{"compound": "gaseous Rh(hfac)(C2H4)2⁺", "system": "cation of: bis(ethylene)(hexafluoroacetylacetonato)rhodium", "method": "ωB97M-V//ωB97X-D3(BJ)", "multiplicity of the most stable spin state": 2}
{"compound": "3C-SiC", "space_group": "F-43m", "system": "N on C's site next to a vacancy of C, in the lowest form on its migration path", "method": "r2SCAN meta-GGA", "remark": "a rival form or path lies close; the pair may not be bound; not checked against measurements", "Ω_rel for q = +2 with EF at the valence-band maximum [Å3]": -3.6, "relaxation volume for q = +2, EF at the CBM [Å3]": -4.5}
{"compound": "RhCp(CO)2 adsorbed on Rh(111) precovered with 5.7 NH per nm²", "system": "periodic surface cell of 1.57 square nanometres", "method": "optB88-vdW//rev-vdW-DF2", "remark": "the same calculation in rev-vdW-DF2 missed its lab check on clean surfaces; it may split as it lands", "shift in adsorption energy vs. the clean surface (positive if weaker) [eV]": 0.69}
{"compound": "aqueous cleavage of the Si-H bond of SiH(SiH3)2-H (a cluster model of silicon) by HO2⁻ (keeping its O-O bond)", "system": "1 M etchant, 3 more waters treated explicitly, associative channel", "method": "PBE0-D3(BJ)/SMD//B3LYP-D4", "remark": "this method missed its lab check; the change with temperature is unreliable", "log10 of the pseudo-first-order Eyring rate constant per bond in s⁻¹ at 80 °C and 1 mol/L etchant": 1.7}
{"compound": "AlN", "space_group": "P63mc", "system": "ordered alloy with Fe on 1 of 8 Al sites, wurtzite structure, neutral Al7FeN8 cell of symmetry P3m1, in shear on (10-10) along [-12-10], other stresses relaxed", "method": "HSE06 on r2SCAN geometries", "remark": "on a coarse k-mesh that may miss the band edges", "band gap at the r2SCAN peak stress (highest occupied to lowest unoccupied level, zero if the solute adds carriers) [eV]": 2.43}
{"compound": "Pca2_1 Hf0.5Zr0.5O2 (100) slab in vacuum (6 cation layers)", "system": "polar axis c, Hf and Zr in alternate planes, 1×2 cell, bare, doped with 1 Si for Hf per 51 Å² cell, dopants in the middle layers", "method": "r2SCAN+rVV10", "remark": "not checked against measurements; includes the doped film's leaving its phase; its sign can depend on which middle layer the dopants took", "doping-induced change in the work function difference between faces (initially higher vacuum-level face minus initially lower) [eV]": -0.04}
{"compound": "the gas-phase dissociation AsCl2(NEtMe) → AsCl2 + NEtMe", "method": "CCSD(T)//ωB97X-D3(BJ)", "remark": "not checked against measurements", "energy required to break the bond at T = 0 K [eV]": 2.64}
{"compound": "same-side S divacancy in free-standing single-layer 1T-SnS2", "method": "dielectric-dependent range-separated hybrid r2SCAN", "highest thermodynamically stable charge state [e]": 2, "most negative thermodynamically stable charge [e]": -2}
{"compound": "amorphous indium gallium zinc oxide with an atomic ratio of In:Ga:Zn = 4:2:3", "system": "O atom (bonded to 1 In and 2 Ga; 2.58 Å from the defect) at interstitial H (charge -1; as H on metal; nearest metals In at 1.9 Å, Ga at 2.0 Å, Ga at 2.1 Å, Ga at 2.8 Å and Zn at 3.4 Å)", "method": "r2SCAN meta-GGA", "remark": "not checked against measurements; a learned potential made the glass; usually not the lowest form at this charge; without the cell's charged background, about 0.2 eV higher per unit of positive charge; with the core hole its sign may differ", "initial-state O 1s core-level binding energy shift relative to the O average in the defect-free film [eV]": 0.01, "change in the atom's initial-state O 1s binding energy on introducing the defect [eV]": 0.01}
{"compound": "the reaction TiCpCl3* + Al* → TiCpCl2* + AlCl* on Al-terminated γ-TiAl(110)", "method": "optB88-vdW//rev-vdW-DF2", "remark": "this method puts whole depositions too far uphill", "reaction energy E_rxn, non-interacting separate adsorbates [eV]": -1.58}
{"compound": "gaseous Mn(MeCp)(CO)", "system": "name: carbonyl(methylcyclopentadienyl)manganese", "method": "B2GP-PLYP-D3(BJ)//ωB97X-D3(BJ)", "remark": "not checked against measurements; spin-contaminated; an electronic state is unsure", "electron affinity (vertical) [eV]": 0.01}
{"compound": "tantalum monocarbide", "space_group": "Fm-3m, cubic", "system": "germanium diffusion by exchange with a vacancy, occupying the C lattice site, associated with a missing C atom", "method": "PBEsol on r2SCAN geometries", "remark": "not checked against measurements", "Eb(solute–vacancy), with Eb > 0 for attraction [eV]": 0.04}
{"compound": "dissociation of In(SH)⁺ into In and SH⁺ in the gas phase", "method": "ωB97M-V//ωB97X-D3(BJ)", "remark": "not checked against measurements", "reaction energy for dissociation at 0 K [eV]": 5.05}
{"compound": "copper", "space_group": "Fm-3m, cubic", "system": "solute element Ru at the (111)-oriented free surface, surface: unreconstructed (557), step type: A, terrace width: 12.4 Å, step length per Ru: 7.6 Å, site: step-attached adatom", "method": "DFT (PBEsol)", "height relative to the unrelaxed step edge [angstrom]": -0.13, "signed horizontal distance from the ideal, unrelaxed step edge (downhill positive) [angstrom]": 2.05, "minimum Ru-Cu distance [angstrom]": 2.43}
{"compound": "diamond(111), with one H on each top C atom", "system": "band of the bend of CH bonded to three C (mixed with the umbrella of CH3 bonded to Si; 7 modes per cell) at the reacting site after the step C-H* + SiMe3(NMe2) → C-SiMe3* + HNMe2, 0.9 nm² cell", "method": "DFT (PBEsol)", "remark": "the product may have lower forms", "harmonic vibrational frequency (intensity-weighted average) [cm⁻¹]": 1213}
{"compound": "gaseous PhNHMe", "system": "name: N-methylaniline", "method": "binary-encounter-Bethe (BEB) theory on Hartree-Fock orbitals with an ωB97M-V threshold", "remark": "not checked against measurements", "electron ionization (EI) cross-section peak energy [eV]": 74}
{"compound": "the reactant complex of the gas-phase ligand exchange IrF6 + Al(CH3)2Cl → IrClF5 + Al(CH3)2F", "system": "quartet", "method": "ωB97M-V//ωB97X-D3(BJ)", "remark": "not checked against measurements; strong spin-orbit coupling is left out", "ΔH_298 with respect to the isolated reactants [kJ mol⁻¹]": -195.9}
{"compound": "a-Ga-Zn-O (Ga:Zn = 1:1) containing an H_i defect", "system": "model 5 (162 atoms/cell)", "method": "HISS + transition-state theory with r2SCAN prefactors", "remark": "a learned potential made the glass; the activation energy is too high, to judge by measurements", "Arrhenius activation energy of the defect diffusivity (q = +1, 100–400 °C) [eV]": 1.05, "log10 of the diffusion prefactor in cm²/s (charge +1, 100 to 400 °C)": -2.2}
{"compound": "the gas-phase dissociative electron attachment e⁻ + Fe(CO)4 → Fe(CO)3⁻ + CO", "method": "r2SCAN-D4//ωB97X-D3(BJ)", "remark": "not checked against measurements; a ground state's spin is unsure", "thermochemical onset at 0 K [eV]": -0.24}
{"compound": "reaction Ru(cyclo[C(C(CH3)2)CHCHC(CH3)CHCH])(chd)* → Ru(chd)* + cyclo[C(C(CH3)2)CHCHC(CH3)CHCH]* on Ru(0001)", "system": "chd: 1,3-cyclohexadiene", "method": "harmonic transition-state theory on optB88-vdW//rev-vdW-DF2", "remark": "the same calculation in rev-vdW-DF2 missed its lab check on barriers; the path may not begin at the reactant's pose; no saddle was found on the path", "log10 of the reverse rate constant in s⁻¹ at 300 °C, per site at unit coverages": 4.3}
{"compound": "a parallel bilayer of WSe2 midway between AbA BcB and AbA CaC stacking", "system": "at +4% biaxial strain, sites lettered from the bottom, anions in capitals", "method": "rev-vdW-DF2", "remark": "not checked against measurements; sensitive to the choice of valence shells", "energy relative to AbA BcB stacking [meV per unit cell]": 19.42, "perpendicular distance between facing atomic planes of neighbouring layers [angstrom]": 3.242}
{"compound": "oxidative addition reaction [Ir(acac)] + NH3 → [IrH(acac)(NH2)] in the gas phase", "system": "acac: acetylacetonate", "method": "transition-state theory with Eckart tunneling on CCSD(T)//ωB97X-D3(BJ)", "remark": "the same calculation in ωB97M-V missed its lab check on rates; in ωB97M-V at 300 °C it's limited by collisions, so only an upper bound; overstated, as the saddle lies below the reactants; may be far slower at low pressure; its basis overbinds saddles with such heavy atoms, so the barrier is probably too low", "log₁₀[k∞(100 °C)/(cm³ molec⁻¹ s⁻¹)]": -9.3, "log₁₀[k∞(200 °C)/(cm³ molec⁻¹ s⁻¹)]": -9.2, "log₁₀[k∞(300 °C)/(cm³ molec⁻¹ s⁻¹)]": -9.2, "log₁₀[k∞(400 °C)/(cm³ molec⁻¹ s⁻¹)]": -9.1}
{"compound": "the reaction BBr3* → BBr2* + Br* on Mo(321)", "method": "optB88-vdW//rev-vdW-DF2", "remark": "the same calculation in rev-vdW-DF2 missed its lab check; no saddle, as the path falls straight to the products; a reactant or product has no intact minimum; further bonds break past the saddle", "highest energy on the proposed pathway, relative to the vapour-phase reactant [eV]": -2.94}
{"compound": "zinc blende GaN with Sc on 50% of the cation sites", "system": "stress-free, one quasi-random Ga24Sc24N48 cell", "method": "r2SCAN meta-GGA", "remark": "not checked against measurements", "energy referenced to the wurtzite polymorph [meV per formula unit]": 103.7}
{"compound": "wurtzite gallium(III) nitride", "space_group": "P63mc, hexagonal", "system": "strontium substituting for gallium, defect charge of -1", "method": "DFT (PBEsol)", "remark": "from a small supercell, whose images affect the defect strongly", "smallest eigenvalue of the on-site force-constant matrix of Sr [eV/Å²]": 14.1, "middle eigenvalue of the on-site force-constant matrix of Sr [eV/Å²]": 15.2, "Sr self-force constant along the stiffest principal axis [eV/Å²]": 15.2}
{"compound": "amorphous HfO2 with 6.7 OH per nm²", "system": "reaction OH* + MeSH → SMe* + H2O (MeSH = methanethiol), 1.19 nm² cell", "method": "rev-vdW-DF2//r2SCAN+rVV10", "remark": "r2SCAN+rVV10 missed its lab check on barriers; an unconfirmed saddle; one patch of a glass that a learned potential made; the saddle may be that of another motion", "reaction barrier from the adsorbed state [eV]": 0.43, "ETS − E(separated reactants) [eV]": -0.33}
{"compound": "dipolar dissociation (DD) channel e⁻ + Zn(CF3)2 → [CF3]⁻ + [Zn(CF3)]⁺ + e⁻ (gas phase)", "method": "B2GP-PLYP-D3(BJ)//ωB97X-D3(BJ)", "remark": "not checked against measurements", "thermochemical onset at 0 K [eV]": 9.53}
{"compound": "hydroxylated monoclinic ZrO2(-111), with 4.5 bridging OH per nm², carrying the product of Mo(CO)6 → Mo(CO)5* + CO", "system": "reaction Mo(CO)5* + H2 → Mo(CO)5(H2) (which leaves the surface), A = 1.33 nm², P = 10 Pa", "method": "transition-state theory on ωB97M-V//r2SCAN+rVV10", "remark": "not checked against measurements", "log10(r_net / s⁻¹) per site at 150 °C, competing reactions neglected": -6.2, "log10(r_net / s⁻¹) per site at 250 °C, competing reactions neglected": -4.4, "log10(r_net / s⁻¹) per site at 350 °C, competing reactions neglected": -3.1, "log10(r_net / s⁻¹) per site at 450 °C, competing reactions neglected": -2.2}
{"compound": "amorphous SiO2 surface with OH at an areal density of 4.1 nm⁻²", "system": "C atom (in a molecule with no bond to the surface; bonded to 3 H and C; one of 6 alike) of intact adsorbed SiH2(NHtBu)2, 0.69 nm⁻² coverage", "method": "HSE06 ΔSCF on r2SCAN+rVV10 geometries", "remark": "not checked against measurements; one small patch, and a learned potential made the glass; the surface is metastable, as it has a lower form", "core-level C 1s binding-energy shift (relative to C bonded to 3 H and C in gaseous SiH2(NHtBu)2) [eV]": -0.34}
{"compound": "gas-phase dissociation HfCp2(OMe)2⁻ → HfCp2(OMe) + OCH3⁻", "method": "ωB97M-V//ωB97X-D3(BJ)", "remark": "not checked against measurements; more diffuse functions might bind the anion more; the ion is at best metastable", "reaction energy for dissociation at 0 K [eV]": 2.42}
{"compound": "organosilicate glass (SiCOH) with one methyl group to each Si (modelled as Si22C22O33H66)", "system": "reaction Si-CH3 + NH3 → Si-NH2 + CH4 of one molecule with one Si-CH3 bond, at one 1.85 Å bond picked as typical, with the attacked Si bonded to 3 O and 1 C, and the leaving C to 3 H and 1 Si at angles of 110°, 111° and 112° to the bond", "method": "PBE0-D3(BJ) on r2SCAN+rVV10 geometries", "remark": "barely checked against measurements; the glass is a bond-switching model; probably about 0.2 eV too low, to judge by coupled cluster on molecules", "ETS (vs. free gas + empty glass) [eV]": 2.38, "activation energy relative to the molecule's lowest-energy state next to the bond [eV]": 2.24}
{"compound": "ScAl intermetallic", "space_group": "Pm-3m, cubic", "system": "O_i migration, at the top of the highest barrier on the 3D diffusion pathway, 1 Al and 2 Sc neighboring O", "method": "r2SCAN meta-GGA", "q_Bader(O) [e]": -1.58, "oxygen atomic volume V from Bader partitioning [Å3]": 13.0}